First-principles data

According to r²SCAN, WAu in Pm-3m has a volume of 17 Å³/atom.

At the r²SCAN level, the (010) surface of TaNb2Mo3 in Amm2 (9.6 Å film) shows a surface energy of 3.2 J/m2.

At the r²SCAN level, HgZn3STe3 in Amm2 shows a formation energy of -0.5 eV/atom.

According to GGA-PBEsol, Ag2HgGeSe2Te2(110) in Fmm2 (film 6.1 angstroms in thickness) (remark: doubtful: the cells may differ in a second way, such as a distortion that only some of them made, so their differences needn't come from the stated change) has an ionization potential of 5.3 eV.

At the GGA-PBEsol level, lutetium dodecaboride(001) in Fm-3m (film 11.1 angstroms in thickness) shows a work function of 5.4 eV. In the lab, LuB12 (phase not stated) shows a work function of 4.3 eV (compact sample, effective value at 1900 K, thermionic emission).

According to GGA-PBEsol, MgTiNi in P4/nmm has a density of states within about 0.2 eV of the Fermi level of 0.827 states/eV per atom, a shear modulus (Hill average) of 42.82 GPa, a Young's modulus (Hill average) of 109.1 GPa, an elastic constant C11 of 142.8 GPa, an elastic constant C12 of 51.15 GPa and an elastic constant C13 of 62.65 GPa.

According to rev-vdW-DF2, BaZrP2 in R-3m (remark: doubtful: the average over energy may be far from the value at the Fermi level itself, and can even change the other way) has a density of states within about 0.4 eV of the Fermi level of 0.228 states/eV per atom.

According to r²SCAN, a neutral H interstitial in HfSn3O8 in P2 (24-atom simulation cell, with respect to the elemental phases) has a formation energy of 1.6 eV.

According to HSEsol, ZrMnZn4 in F-43m has a theoretical band gap of 0.0 eV.

According to HSE, the (10-10) surface of RuB in P63/mmc (7.4 Å film) has a work function of 5.0 eV.

According to HSE, a neutral P vacancy (5-fold site) in YCu3P2 in P-1 (24-atom cell, from the pure elements) (remark: doubtful: it includes the strain energy of another functional's geometry) has a formation energy of 0.9 eV.

At the HSE level, a neutral Li interstitial in ZrSiC2 in P3m1 (36-atom simulation cell, with respect to the elemental phases) (remark: doubtful: it includes the strain energy of another functional's geometry) shows a formation energy of 0.8 eV.